| Compound | Space group | Case | Theory | Remark | Result |
|---|---|---|---|---|---|
| monoclinic Ge<sub>2</sub>SnN<sub>4</sub> | Pm | - | PBEsol+D3(BJ) | doubtful | hole mass (harmonic mean over directions) 3.852 m_e |
| monoclinic Al<sub>2</sub>GaIn<sub>3</sub>As<sub>6</sub> | Pm | - | r2SCAN+D3(BJ) | - | hole mass (harmonic mean over directions) 0.136 m_e |
| monoclinic Bi<sub>3</sub>SbPO<sub>4</sub>Cl | Cm | - | PBE | doubtful | hole mass (harmonic mean over directions) 1.093 m_e |
| orthorhombic ordered Cd<sub>0.5</sub>Hg<sub>0.5</sub>ZnPBr<sub>0.25</sub>Cl<sub>0.75</sub> | Fmm2 | - | LDA | - | hole mass (harmonic mean over directions) 0.528 m_e |
| triclinic Al<sub>2</sub>GaPSbAs | P1 | - | r2SCAN | doubtful | hole mass (harmonic mean over directions) 0.243 m_e |
| monoclinic NiTiY<sub>2</sub>O<sub>6</sub> | P2<sub>1</sub>/c | - | RPBE | doubtful | hole mass (harmonic mean over directions) 1.178 m_e |
| orthorhombic CdLi<sub>2</sub>GeO<sub>4</sub> | C222<sub>1</sub> | - | revTPSS | doubtful | hole mass (harmonic mean over directions) 2.829 m_e |
| rhombohedral ordered LiTa<sub>0.5</sub>Nb<sub>0.5</sub>O<sub>3</sub> | R-3 | - | PBE | - | hole mass (harmonic mean over directions) 1.739 m_e |
| monoclinic Ga<sub>2</sub>AlTl<sub>3</sub>Zn<sub>3</sub>O<sub>12</sub> | Cm | - | WC | doubtful | hole mass (harmonic mean over directions) 2.285 m_e |
| cubic ordered Mg<sub>0.5</sub>Zn<sub>0.5</sub>Al<sub>2</sub>O<sub>4</sub> | F-43m | - | PBE | doubtful | hole mass (harmonic mean over directions) 1.058 m_e |
| monoclinic PtSnS<sub>4</sub> | C2/m | - | LDA | - | hole mass (harmonic mean over directions) 0.476 m_e |
| monoclinic ordered In<sub>0.625</sub>Al<sub>0.25</sub>Ga<sub>0.125</sub>Te | C2 | - | PBEsol | doubtful: the gap is so narrow that the bands may be inverted | hole mass (harmonic mean over directions) 0.206 m_e |
| molybdic anhydride-II | P2<sub>1</sub>/m | 2D sheet, layer number N = 1 | vdW-DF-C09 | - | hole mass (harmonic mean over directions) 1.162 m_e |
| tetragonal BiNbTa<sub>2</sub>Na<sub>4</sub>O<sub>12</sub> | I4/mmm | - | PBEsol | doubtful | hole mass (harmonic mean over directions) 1.746 m_e |
| InGaAl3Sb5 | Cm | - | PBEsol | - | hole mass (harmonic mean over directions) 0.114 m_e; energy of mixing from Ga2Al3Sb5 and In2Al3Sb5 in the Imm2 structure 1.516 meV/atom |
| monoclinic Ca<sub>4</sub>F<sub>6</sub>BrCl | Pm | - | PBEsol | doubtful | hole mass (harmonic mean over directions) 1.423 m_e |
| rhombohedral sodium metabismuthate | R-3c | - | r2SCAN | doubtful | hole mass (harmonic mean over directions) 6.491 m_e |
| ordered Hf<sub>0.75</sub>Zr<sub>0.25</sub>Se<sub>1.25</sub>S<sub>0.75</sub> | - | 2D sheet | rev-vdW-DF2 | - | hole mass (harmonic mean over directions) 0.186 m_e; energy of mixing from Hf3ZrS8 and Hf3ZrSe8 as such sheets -0.770 meV/atom |
| P-aurous bromide | - | 2D sheet, layer count 3 | rev-vdW-DF2 | doubtful | hole mass (harmonic mean over directions) 0.432 m_e |
| monoclinic ordered ZnS<sub>0.5</sub>Se<sub>0.25</sub>Te<sub>0.25</sub> | Pm | - | mBJ | - | hole mass (harmonic mean over directions) 0.428 m_e |
| TlInGeCl₃I₃ | R3m | - | PBE | doubtful: the gap is so narrow that the bands may be inverted | hole mass (harmonic mean over directions) 1.063 m_e |
| 3R-tungsten(IV) sulfide | - | 2D sheet, layer count 3 | PBE | - | hole mass (harmonic mean over directions) 0.777 m_e |
| monoclinic ordered GaSe<sub>0.5</sub>S<sub>0.5</sub> | C2/m | 2D sheet, layer count 2 | r2SCAN+D3(BJ) | doubtful | hole mass (harmonic mean over directions) 4.234 m_e |
| HgZn7S8 | Pm | - | PBE | - | hole mass (harmonic mean over directions) 0.471 m_e |